At the DFT (PBE) level, cubic Li3Mg5 (Im-3m) shows a ΔEf of 0.0 eV/atom.
At the PBE+D3 level, Ba6PbSnO2 (P4/mmm) shows a ΔEf of -1.4 eV/atom.
At the AM05 level, monoclinic IrTe2 (C2/m) (remark: doubtful: it includes the strain energy of another functional's geometry) shows a ΔEf of -0.2 eV/atom.
At the rev-vdW-DF2 level, SnBiSbTe4 (R3m) shows a ΔEf of -0.2 eV/atom.
According to MACE-MPA-0 (machine-learned potential), triclinic Li4H4SeSO10 (P1) has a ΔEf of -1.6 eV/atom.
At the DFT (PBE) level, orthorhombic Li2Pd3Pt9Cd2 (Fmm2) (remark: doubtful: it includes the strain energy of another functional's geometry) shows a ΔEf of -0.3 eV/atom.
At the PET-OMat-S (machine-learned potential) level, orthorhombic Ga3As2N (Cmc2_1) shows a ΔEf of -0.3 eV/atom.
According to DFT (PBEsol), trigonal VMoN2 (P-3m1) has a ΔEf of -1.0 eV/atom.
According to DFT (PBEsol), monoclinic Na8Tl2ClF7Br2 (Pm) has a ΔEf of -2.1 eV/atom.
According to TPSS, trigonal Zn2PBr (P3m1) (remark: doubtful: it includes the strain energy of another functional's geometry) has a ΔEf of -0.4 eV/atom.
According to DFT-LDA, monoclinic Ni4GeSi3 (Pm) (remark: doubtful: it includes the strain energy of another functional's geometry) has a ΔEf of -0.5 eV/atom.
According to PBE+D3(BJ), tetragonal Zn3CdSe4 (I-42m) has a ΔEf of -0.5 eV/atom.
According to SevenNet-0 (machine-learned potential), rhombohedral SnGeSi14 (R3) has a ΔEf of 0.2 eV/atom.
At the MACE-MPA-0 (machine-learned potential) level, trigonal Zn4Hg4S4TeSe3 (P3m1) shows a ΔEf of -0.4 eV/atom.
At the rev-vdW-DF2 level, Ge2SSe (Pmn21) shows a ΔEf of -0.3 eV/atom.
At the r2SCAN meta-GGA level, tetragonal RuFe2Co2Ni (I4mm) (remark: doubtful: it includes the strain energy of another functional's geometry) shows a ΔEf of 0.1 eV/atom.
According to r2SCAN meta-GGA, a 2D slab of Sn2Ge2TeSe3 (remark: doubtful: it includes the strain energy of another functional's geometry) has a ΔEf of -0.2 eV/atom.
At the PET-OMat-S (machine-learned potential) level, monoclinic RuCoSi2 (P2_1) shows a ΔEf of -0.6 eV/atom.
According to PET-OMAD-S (machine-learned potential), a 2D slab of monoclinic Sc2Sb2S3Te3 (Cm) (1-layer) (remark: doubtful: it includes the strain energy of another functional's geometry) has a ΔEf of -0.8 eV/atom.
According to WC, HfMoN2O2 (C2/m) (remark: doubtful: it includes the strain energy of another functional's geometry) has a ΔEf of -1.7 eV/atom.
At the SevenNet-l3i5 (machine-learned potential) level, rhombohedral Li4Mg2AuGa (R3m) shows a ΔEf of -0.3 eV/atom.
At the DFT (PBEsol) level, HfTa3Se7O (Pmm2) shows a ΔEf of -0.9 eV/atom.
At the WC level, Sn2GeSeTe2 (P3m1) (remark: doubtful: it includes the strain energy of another functional's geometry) shows a ΔEf of -0.3 eV/atom.
According to DFT (PBE), PdNiSi2 (P21) has a ΔEf of -0.3 eV/atom.